DFT results

| Compound | Space group | Case | Method | Remark | Result |
|---|---|---|---|---|---|
| orthorhombic Sr2CaIr | Pnma | - | r²SCAN | - | main component Vzz of the EFG tensor at Ir 5.83 ×10²¹ V/m²; EFG asymmetry (Ir) 0.34; Ir quadrupolar coupling constant CQ (absolute value) 115 MHz; highest Ir NQR frequency 58.6 MHz |
| tetragonal Sr2AuZn3Sn4 | P-4m2 | - | r²SCAN | - | Au quadrupolar coupling constant CQ (absolute value) 123 MHz; highest Au NQR frequency 61.3 MHz |
| triclinic C14H28MnN2O12S2 | P-1 | - | r²SCAN + SOC | - | magnetic anisotropy constant K 0.0032 MJ/m³; magneto-crystalline anisotropy energy E_MCA 0.011 meV per magnetic atom |
| non-crystalline O57.14Al28.57Mg14.29 | - | Cr dopant on a Mg site, mean value for the sites sampled | HSE06 | this method missed its lab check; a learned potential made the glass; often inside a band | vertical charge transition level above the VBM, charge +1 to +2 -0.54 eV; E_CBM − ε_vert(+1→+2) 5.73 eV |
| orthorhombic Hf8Co3Cu | C222 | - | r²SCAN + SOC | - | magnetic anisotropy constant K 0.42 MJ/m³; magneto-crystalline anisotropy energy E_MCA 0.19 meV per magnetic atom |
| cubic Hg3Te2Br2 | I213 | - | r²SCAN+rVV10 | - | main component Vzz of the EFG tensor at Hg -49.4 ×10²¹ V/m²; EFG asymmetry (Hg) 0.23; Hg quadrupolar coupling constant CQ (absolute value) 462 MHz; highest Hg NQR frequency 233 MHz |
| amorphous Sb18Te82 | - | - | r²SCAN+rVV10 | - | formation energy E_f 0.064 eV atom⁻¹ |
| cubic Fe15Ir | Pm-3m | - | r²SCAN | - | lowest bulk plasmon energy 16.06 eV |
| orthorhombic Ni5Pt6Sn | Immm | - | r²SCAN + SOC | - | magnetic anisotropy constant K 2.30 MJ/m³; magneto-crystalline anisotropy energy E_MCA 0.48 meV per magnetic atom; anisotropy field 14 T; magnetic hardness parameter 4.08; theoretical limit of the magnetic energy product (BH)_max 34 kJ/m³ |
| rhombohedral ZnSc2GeO6 | R3 | - | r²SCAN | - | √⟨u_c²⟩ of Zn at 298 K 0.108 Å; root-mean-square displacement of zinc perpendicular to the c axis at 298 K 0.076 Å; √⟨u_c²⟩ of Sc at 298 K 0.070 Å; root-mean-square displacement of scandium perpendicular to the c axis at 298 K 0.066 Å; √⟨u_c²⟩ of Ge at 298 K 0.063 Å; root-mean-square displacement of germanium perpendicular to the c axis at 298 K 0.060 Å |
| orthorhombic CaMg2Pt | Pnma | - | r²SCAN | - | lowest bulk plasmon energy 7.99 eV |
| monoclinic CaB12H12 | C2/c | hole carriers | HSE06 + SOC | The holes are so heavy that they may hop rather than move in bands, which the calculation assumes | thermoelectric power at 600 K and a carrier density of 1e+18 cm⁻³ 832 μV/K; thermoelectric power at 600 K and a carrier density of 1e+19 cm⁻³ 633 μV/K; thermoelectric power at 600 K and a carrier density of 1e+20 cm⁻³ 435 μV/K; thermoelectric power at 600 K and a carrier density of 1e+21 cm⁻³ 240 μV/K |
| tetragonal Ti3Cu2Au | P4mm | - | r²SCAN | - | main component Vzz of the EFG tensor at Au -9.64 ×10²¹ V/m²; EFG asymmetry (Au) 0.00; Au quadrupolar coupling constant CQ (absolute value) 128 MHz; highest Au NQR frequency 63.8 MHz |
| monoclinic Cs2CrRhS4 | C2/c | - | r²SCAN+rVV10 shifted to the HSE06 gap | - | optical absorption coefficient for vertical transitions at a wavelength of 589 nm 17 per μm |
| paracostibite CoSbS | - | hole carriers | r²SCAN + SOC | The undoped crystal's own electrons and holes change the coefficient by 10 μV/K or more up to 10¹⁹ per cm³ at 600 K and up to 10²⁰ at 900 K, and the second set's often at heavier doping and lower temperature too. Those values, of which some even have their sign reversed, hang on the gap, and on giving electrons and holes the same relaxation time. r2SCAN usually makes a gap too narrow | thermoelectric power at 900 K and a carrier density of 1e+18 cm⁻³ -40 μV/K |
| hexagonal KPt6AgB2 | P6/mmm | - | r²SCAN | - | main component Vzz of the EFG tensor at Pt -7.92 ×10²¹ V/m²; EFG asymmetry (Pt) 0.95 |